1. BiSb$_3$SeTe$_5$ (R3m), nitrogen-on-selenium substitution, on 1 of 4 sublattice sites: r2SCAN+D3(BJ) energy of substitution 2.61 eV
2. Al$_2$GaP$_3$ (Imm2), (010) surface, 5.8 Å thick film: r2SCAN ionization potential (IP) 5.77 eV